DFT results

Task: estimate the DFT (PBE) result for the (110) face of ordered Sc$_{0.5}$In$_{0.5}$N (P4/mmm) (9.1-Å-thick slab).
Answer: E$_{surf}$ 0.86 J/m²

Task: estimate the DFT (PBE) result for the (0001) surface of α-quartz SiO2 (P3221) (9.2 Å film).
Answer: E$_{surf}$ 2.17 J/m²
As measured, SiO2 (quartz, P3121) has a mean surface energy of 0.78 J/m² (powder).

Task: estimate the PET-MAD-S 1.6 (machine-learned potential) result for the (100) face of ordered Ga$_{0.4}$Al$_{0.6}$P$_{0.6}$As$_{0.4}$ (Imm2) (4.0-Å-thick slab).
Answer: E$_{surf}$ 0.70 J/m²

Q: What does DFT (PBEsol) give for the (110) surface of YVRu2 (P4/mmm) (4.4 Å film)?
A: The E$_{surf}$ is 1.73 J/m².

Task: estimate the DFT (PBEsol) result for the (110) surface of NbW4 (I4/mmm) (4.5 Å film).
Answer: E$_{surf}$ 3.30 J/m²

Task: estimate the DFT (r2SCAN) result for the (11$\bar{2}$0) face of MgInAlO$_{4}$ (R3m) (6.6-Å-thick slab).
Answer: E$_{surf}$ 1.37 J/m²

Q: What does DFT (PBEsol) give for the (100) face of ordered Ga$_{0.2}$Al$_{0.8}$Sb (Imm2) (4.4-Å-thick slab)?
A: The E$_{surf}$ is 0.53 J/m².

Q: What does MACE-MPA-0 (machine-learned potential) give for the (110) face of TiTaNbC$_{3}$ (I4mm) (6.6-Å-thick slab)?
A: The E$_{surf}$ is 1.96 J/m².

Q: What does PET-OMat-S (machine-learned potential) give for the (11$\bar{2}$0) face of ordered Sc$_{0.75}$Al$_{0.25}$N (R$\bar{3}$m) (6.2-Å-thick slab)?
A: The E$_{surf}$ is 2.31 J/m².

Q: What does SevenNet-0 (machine-learned potential) give for the (001) surface of Ni3Sn2Sb2 (C2/m) (10.4 Å film)?
A: The E$_{surf}$ is 0.48 J/m².

Q: What does DFT (PBEsol) give for the (10$\bar{1}$0) face of TaMoN$_{2}$ (P$\bar{3}$m1) (5.0-Å-thick slab)?
A: The E$_{surf}$ is 2.19 J/m².

Task: estimate the DFT (PBE) result for the (11-20) surface of LaScH4 (R-3m) (3.7 Å film).
Answer: E$_{surf}$ 0.75 J/m²

Q: What does MACE-MPA-0 (machine-learned potential) give for the (100) face of LaRhGe$_{3}$ (I4mm) (6.6-Å-thick slab)?
A: The E$_{surf}$ is 0.92 J/m².

Q: What does DFT (PBEsol) give for the (010) surface of Y2Al3SnSi (Cm) (6.2 Å film)?
A: The E$_{surf}$ is 1.23 J/m².

Q: What does PET-MAD-S 1.6 (machine-learned potential) give for the (110) surface of Ta (Im-3m) (9.3 Å film)?
A: The E$_{surf}$ is 2.53 J/m².
In experiments on Ta (Im-3m), the mean surface energy is 2.5 J/m² (solid at melting point).

Task: estimate the DFT (LDA) result for the (100) surface of HfNb3Ti2C6 (C2/m) (19.9 Å film) (remark: doubtful: it includes the strain energy of another functional's geometry).
Answer: E$_{surf}$ 1.97 J/m²

Q: What does MACE-MPA-0 (machine-learned potential) give for the (10-11) surface of α-Ga2O3 (R-3c) (8.3 Å film)?
A: The E$_{surf}$ is 1.16 J/m².

Q: What does DFT (PBE) give for the (010) face of ordered GeS$_{0.2}$Te$_{0.8}$ (Cm) (6.1-Å-thick slab) (remark: doubtful: it includes the strain energy of another functional's geometry)?
A: The E$_{surf}$ is 0.30 J/m².

Task: estimate the EAM (force field) result for the (010) face of TiMo$_{2}$ (Fmmm) (9.1-Å-thick slab).
Answer: E$_{surf}$ 1.90 J/m²

Task: estimate the PET-MAD-S 1.6 (machine-learned potential) result for the (100) face of delta′-dititanium nitride (4.1-Å-thick slab).
Answer: E$_{surf}$ 2.07 J/m²

Q: What does WC give for the (110) face of ZB gallium monoarsenide (16.3-Å-thick slab) (remark: doubtful: it includes the strain energy of another functional's geometry)?
A: The E$_{surf}$ is 0.72 J/m².
In experiments on it, the surface energy is 0.86 J/m² (zinc-blende, (110) face).

Q: What does DFT (PBE) give for the (010) face of ordered Hf$_{0.5}$Ti$_{0.5}$S$_{2}$ (Pc) (18.6-Å-thick slab)?
A: The E$_{surf}$ is 0.76 J/m².

Q: What does PET-MAD-S 1.6 (machine-learned potential) give for the (101) face of Ta$_{2}$Co (I4/mcm) (5.8-Å-thick slab)?
A: The E$_{surf}$ is 3.01 J/m².

Task: estimate the optB86b-vdW result for the (110) surface of Hf (Fm-3m) (14.0 Å film) (remark: doubtful: it includes the strain energy of another functional's geometry).
Answer: E$_{surf}$ 2.01 J/m²

Q: What does PW91 give for the (010) face of PtNiSi$_{2}$ (Pmn2$_{1}$) (10.8-Å-thick slab) (remark: doubtful: it includes the strain energy of another functional's geometry)?
A: The E$_{surf}$ is 1.68 J/m².

Q: What does DFT (PBEsol) give for the (001) face of tetragonal argentic oxide (4.6-Å-thick slab)?
A: The E$_{surf}$ is 1.00 J/m².

Q: What does DFT (r2SCAN) give for the (110) face of cubic gallium monophosphide (11.7-Å-thick slab)?
A: The E$_{surf}$ is 0.90 J/m².
In the lab, the (110) surface of GaP (F-43m) shows a surface energy of 1.9 J/m² (zinc-blende, (110) face).

Task: estimate the SevenNet-0 (machine-learned potential) result for the (10$\bar{1}$0) face of Hf$_{2}$CN (P$\bar{3}$m1) (8.2-Å-thick slab).
Answer: E$_{surf}$ 2.02 J/m²

Task: estimate the DFT (PBEsol) result for the (11$\bar{2}$0) face of HfNbC$_{2}$ (P$\bar{6}$m2) (6.4-Å-thick slab).
Answer: E$_{surf}$ 3.66 J/m²

Task: estimate the MACE-MPA-0 (machine-learned potential) result for the (010) surface of Ti2SiGe (C2/m) (5.5 Å film) (remark: doubtful).
Answer: E$_{surf}$ 1.68 J/m²

Q: What does DFT (PBEsol) give for the (010) surface of WMn (Cmmm) (6.4 Å film)?
A: The E$_{surf}$ is 3.19 J/m².

Task: estimate the DFT (PBE) result for the (001) face of ZrSi2-type hafnium disilicide (7.3-Å-thick slab) (remark: doubtful: it includes the strain energy of another functional's geometry).
Answer: E$_{surf}$ 1.52 J/m²